| formula | space group | case | theory | remark | result |
|---|---|---|---|---|---|
| tetragonal CrCoAl$_{5}$ | P4/mmm | neutral Al monovacancy (12-fold site), supercell of 28 atoms | GGA-PBEsol | - | average nearest-neighbor outward relaxation at the defect site -0.035 Å; maximum atomic displacement in the host lattice 0.158 Å |
| tetragonal Sc$_{2}$CoAl$_{4}$Ge$_{2}$ | I4/mmm | Si substitutional on Ge, substitution level 1/8 | GGA-PBEsol | - | ΔE$_{sub}$ 0.14 eV |
| monoclinic Mg$_{2}$Zn$_{4}$Se$_{2}$S$_{3}$Te | Cm | - | GGA-PBEsol | - | atomic volume 22.8 Å^3/atom |
| Ge4Se3Te | Pm | neutral Se vacancy (site 1 of 3), 32-atom cell, from the pure elements | SCAN | doubtful: it includes the strain energy of another functional's geometry | formation energy E$_{f}$ 2.33 eV |
| monoclinic Ti$_{2}$Mo$_{4}$Si$_{5}$ | C2/c | - | r²SCAN | - | density of states within about 0.4 eV of the Fermi energy 0.581 states/eV per atom |
| trigonal HfSnS$_{2}$Te$_{2}$ | P-3m1 | neutral S monovacancy, supercell of 24 atoms | rVV10 | - | density of states within about 0.4 eV of the Fermi energy 0.283 states/eV per atom |
| rhombohedral Sb$_{10}$Se$_{3}$ | R-3m | - | r²SCAN+D3(BJ) | - | lattice parameter along the a axis 4.226 Å; unit-cell edge length c 73.92 Å |
| AgMnTiS4 | Imma | Zr substituting for Ti, 1 in 4 | HSE | doubtful: it relaxed to a cell whose proportions differ from the given one's by over 8% | ΔE$_{sub}$ -0.83 eV |
| cubic SrGeS$_{3}$ | Pm-3m | - | SevenNet-l3i5 (machine-learned potential) | - | isotropic shear modulus μ (Hill approximation) 29.36 GPa; E$_{Hill}$ 76.08 GPa; elastic stiffness constant C$_{11}$ 120.3 GPa; elastic stiffness constant C$_{12}$ 32.90 GPa; elastic stiffness constant C$_{44}$ 22.38 GPa; Poisson's ratio (Voigt–Reuss–Hill average) 0.296 |
| tetragonal PdAl$_{4}$Si | I4$_{1}$/amd | (110) slab, 10.5 Å thick | GGA-PBEsol | doubtful | density of states within about 0.2 eV of the Fermi energy 0.363 states/eV per atom |
| hexagonal BaNi$_{3}$ | P6$_{3}$/mmc | (10-10) slab, 10.6 Å thick | GGA-PBEsol | - | surface energy per unit area 1.61 J/m^2 |
| beryllium selenide | - | free-standing 2D crystal | r²SCAN | - | CBM depth below vacuum 2.45 eV |
| beta-GaS | P63/mmc | Sb substituting for S, 1 in 16 | LDA | doubtful: it includes the strain energy of another functional's geometry | ΔE$_{sub}$ 2.64 eV |
| MgZr4InC2 | P-6m2 | neutral Mg vacancy, 32-atom cell, from the pure elements | HSE | doubtful: it includes the strain energy of another functional's geometry | formation energy E$_{f}$ 1.86 eV |
| monoclinic scandium oxyiodide | C2/m | free-standing 2D crystal, 2-layer-thick film | HSE06+D3 | - | ionization energy 6.36 eV |
| tetragonal VCr$_{2}$Mn$_{3}$ | P4/mmm | Co substitutional on Cr, substitution level 1/8 | GGA-PBEsol | - | ΔE$_{sub}$ 0.23 eV |
| monoclinic CaMnF$_{6}$ | C2/m | (010) slab, 8.6 Å thick | r²SCAN | - | maximum local spin moment 2.549 μB |
| monoclinic Sb$_{3}$AsTe$_{3}$ | C2/m | neutral Sb monovacancy (site 1 of 3), supercell of 42 atoms | LDA | - | density of states within about 0.4 eV of the Fermi energy 0.245 states/eV per atom |
| ScHfIrCu | F-43m | (110) surface, 9.1 Å film | r²SCAN+D3(BJ) | - | work function φ 3.84 eV |
| orthorhombic InGa$_{5}$AlP$_{7}$ | Imm2 | neutral Ga monovacancy (site 1 of 5), supercell size: 28 atoms, reference: pure elements | r²SCAN | doubtful: it includes the strain energy of another functional's geometry | formation energy E$_{f}$ 4.92 eV |
| Sc2Ru4GaAl | P4/mmm | neutral Sc vacancy (site 2 of 2), 32-atom cell | r²SCAN | - | density of states within about 0.4 eV of the Fermi energy 0.703 states/eV per atom |
| tetragonal LaNi$_{4}$Ge$_{2}$ | I4/mcm | - | optPBE-vdW | - | theoretical band gap 0.00 eV |
| trigonal Be$_{3}$ZnCd$_{2}$Se$_{3}$Te$_{3}$ | P31m | (10-10) slab, 18.3 Å thick | sX-LDA | - | ionization energy 5.96 eV |
| hexagonal Ca$_{5}$Mg | P-6m2 | (11-20) slab, 7.6 Å thick | HSE | - | work function φ 2.68 eV |